DFT (PBEsol) run on rock-salt ZrN in Fm-3m, uniaxial strain ε = +2.4% along [001] finished: resistivity–mean free path product in the basal plane = 6.534 10⁻¹⁶ Ω m², ρ0λ along c = 6.898 10⁻¹⁶ Ω m², E_strained − E_unstrained = 10.54 meV/atom, uniaxial stress (tension positive) = 11.37 GPa